First-principles data

[N12-SX] lead tin sulfide (PbSnS₂), (101̄0) slab, thickness ≈ 8 Å, indexed as {211} in the underlying cubic cell, Zn substituted for the outermost Pb: computed direct band gap = 1.045 eV